DFT results

beryllium cadmium selenide (BeCdSe2) (Cm), P = 1 GPa
functional: evGW@r2SCAN
computed energy band gap: 3.03 eV